First-principles data

formula & space group & case & method & result \\
\hline
Zn2SiS4 & I-4 & - & HSE & theoretical energy band gap 3.87 eV \\
orthorhombic Sc$_{2}$ZrGe$_{3}$(120) & Pnma, #62 & - & r²SCAN & surface energy γ 1.17 J/m^2 \\
monoclinic Gd$_{2}$MgGeO$_{6}$ & P2$_{1}$/c, #14 & - & HSE & theoretical E$_{g}$^dir 6.62 eV \\
triclinic Sr$_{4}$Ce$_{4}$O$_{11}$(O$_{2}$) & P1, #1 & - & HSE & theoretical energy band gap 3.79 eV \\
monoclinic Ba$_{31}$YO$_{31}$N & C2/m, #12 & - & GGA-PBEsol & cell volume per atom 20.5 Å³/atom \\
Ti2Co5Al3 & R-3m & - & r²SCAN & cell volume per atom 12.1 Å³/atom \\
monoclinic CdZn$_{3}$O$_{4}$ & P2$_{1}$, #4 & - & DD-r²SCANH with spin-orbit coupling & DD-r²SCANH E$_{g}$(min. direct) − E$_{g}$(fundamental) 0.00 eV \\
orthorhombic Co$_{2}$MnN$_{3}$(010) & Imm2, #44 & - & RPBE & DFT-RPBE adsorption energy E$_{ads}$ of H -0.24 eV; DFT-RPBE OH adsorption energy 0.61 eV; RPBE ΔΔE_ads (H − OH) -0.84 eV \\
Sr3Sc2N4 & C2/c & - & r²SCAN & cell volume per atom 17.6 Å³/atom \\
triclinic Cd$_{4}$ZnBe$_{3}$S$_{8}$ & P1, #1 & - & G0W0@r²SCAN (with r²SCAN's spin-orbit coupling added) & theoretical smallest direct gap from G0W0 with spin-orbit coupling 3.75 eV; theoretical energy of the minimum direct gap above E$_{g}$ in G₀W₀ with SO coupling 0.00 eV \\
V2Mo2O11 & R-3m & scheme: MBD-FI, parts: layers & HSE06 without dispersion (on r²SCAN+rVV10's structures) & E$_{exf}$ (HSE06, no dispersion) 7.8 meV/Å^2 \\
BaNb2O3 & Cmcm & - & r²SCAN & theoretical density 6.80 g/cc; cohesion energy 6.40 eV/atom; total density of states (TDOS) at E$_{F}$ 0.295 per eV per atom \\